DFT results

Task: estimate the binary-encounter-Bethe (BEB) theory on Hartree-Fock orbitals with an ωB97M-V threshold result for gaseous InMe2(OSiMe3) (name: dimethyl(trimethylsiloxo)indium) (remark: not checked against measurements).
Answer: σ_max (total electron-impact ionization) 23.0 Å² and peak position of the electron-impact ionization cross section 76 eV